Simulation summary

crystal  system  functional  remark  result
amorphous SiO2 with 4.1 OH/nm²  reaction O-H* + Si(nPr)Cl3 → O-Si(nPr)Cl2* + HCl (Si(nPr)Cl3 = trichloro(propyl)silane), 1.45 nm² surface unit cell, gas-phase pressure of 10 Pa  transition-state theory on rev-vdW-DF2//r²SCAN+rVV10  this method missed its lab check on sticking probabilities; one patch of a glass that a learned potential made; the slab has a lower form  log10 of the site-normalised net rate (s⁻¹) at 150 °C, parallel reactions not considered -9.3; log10 of the site-normalised net rate (s⁻¹) at 250 °C, parallel reactions not considered -8.0; log10 of the site-normalised net rate (s⁻¹) at 350 °C, parallel reactions not considered -7.0; log10 of the site-normalised net rate (s⁻¹) at 450 °C, parallel reactions not considered -6.3
gas-phase dissociation Ni(CO)3(CNMe) → Ni(CO)3 + CNMe  CNMe: methyl isocyanide  B2GP-PLYP-D3(BJ)//ωB97X-D3(BJ)  not checked against measurements  energy required to break the bond at T = 0 K 1.87 eV
the reaction CH3CHCH3* → CH3CCH3* + H* on N/Ti-terminated TiN(100)  -  harmonic transition-state theory on rev-vdW-DF2  this method missed its lab check on barriers  log10 of the forward rate constant in s⁻¹ at 200 °C -4.0; log10 of the forward rate constant in s⁻¹ at 300 °C -1.0; log10 of the forward rate constant in s⁻¹ at 400 °C 1.2; log10 of the site-normalized backward rate constant in s⁻¹ at unit coverages, 300 °C 11.3
polar orthorhombic (Pca21) ZrO2 with Ti on 12.5% of the cation sites  0 GPa, one Zr28Ti4O64 quasirandom supercell, spatially uniform +P to −P switching, cross-plane oxygen motion through Pbcm  PBEsol  the same calculation in r2SCAN+rVV10 missed its lab check; real films switch at far lower fields  theoretical intrinsic coercivity from the steepest slope of the polarization-reversal path, forward 12.3 MV/cm; Ec (intrinsic, max. path slope, backward) 12.2 MV/cm
the reactant complex of the gas-phase ligand exchange TaI5 + BH3 → TaHI4 + BH2I  singlet  PBE0-D3(BJ)//ωB97X-D3(BJ)  not checked against measurements  ΔH(298 K) relative to separated reactants -39.4 kJ mol⁻¹
single H atom inserted into amorphous Ta2N  before zero-point correction, for one supercell, atom in its lowest-energy position 1.96 Å, 1.97 Å and 2.02 Å from three nearby Ta atoms  PBEsol on rescaled r²SCAN geometries  not checked against measurements; a learned potential made the glass  energy of solution per solute atom at the most favorable site with respect to gas-phase H2 -0.56 eV
surface reaction Al(N(CH3)2)2(ads) + ScCl3(ads) → Al(N(CH3)2)2Cl(ads) + ScCl2(ads) on Al/Sc-terminated Al3Sc(111)  -  optB88-vdW//rev-vdW-DF2  this method puts whole depositions too far uphill  reaction energy at infinite separation of the adsorbed species 0.57 eV
gas-phase reaction NH2CH2CH2NH2 → CH2CHNH2 + NH3  -  RPBE//PBE0-D3(BJ)  the same calculation in ωB97M-V missed its lab check on main-group barriers  single-step activation enthalpy at 298 K 263.6 kJ mol⁻¹
V_O defect in the interface region of a-HfO2 on a-Al2O3  d = 1.7 Å from interface 2 into a-HfO2, first shell 1 Al / 2 Hf  HSE06  one site in one model; includes a wider rearrangement of the stack; the carrier is trapped on other atoms nearby; not converged with the cell's size; this method missed its lab check  U_eff (q = 0) 0.01 eV
Σ11 (110) twist grain boundary in bcc W  -  r²SCAN  not checked against measurements  work of separation per unit area 5.60 J m⁻²
cubic indium oxide  complex of Mg at the In position and a missing In atom, charge 0, spin 1, on the In site with 6 O at a mean 2.18 Å and the In site with 6 O at a mean 2.19 Å, about C1 symmetry, nucleus: In with 5 O at 2.08 to 2.18 Å, 3.62 Å from the atom with the most spin  HSE06  the isotropic part lacks core polarization  isotropic hyperfine coupling constant a_iso for ¹¹⁵In -8.32 MHz; axial component of the ¹¹⁵In hyperfine tensor, (A∥ − a_iso)/2 0.77 MHz
amorphous In-Ga-Zn oxide (In:Ga:Zn = 1:1:4)  Zn atom (bonded to 4 O; 2.47 Å from the defect) at interstitial H (charge -1; as a hydroxyl; nearest metals Zn at 2.5 Å, In at 2.5 Å, Zn at 2.6 Å, Zn at 2.6 Å and In at 2.7 Å)  HSE06 on r²SCAN geometries  such values missed their lab check; a learned potential made the glass; it may ionize in a larger cell; metals trap two of the electrons, and in HSE06 such forms are almost never as stable as charge +1; includes a lasting rearrangement of the glass  C_Q(⁶⁷Zn) 37.0 MHz